Calculated properties

transition-state theory on CCSD(T)//PBE0-D3(BJ) run on the gas-phase reaction NiI2 + H2 → NiHI + HI (remark: not checked against measurements; the saddle lies below the separated products; the program warned about an electronic state; a large T1 diagnostic; oxidative addition wasn't searched) finished: log10(k′/s⁻¹), with k′ the pseudo-first-order rate constant at 100 Pa co-reactant and 200 °C = -6.3, log10(k′/s⁻¹), with k′ the pseudo-first-order rate constant at 100 Pa co-reactant and 300 °C = -4.0, log10(k′/s⁻¹), with k′ the pseudo-first-order rate constant at 100 Pa co-reactant and 400 °C = -2.4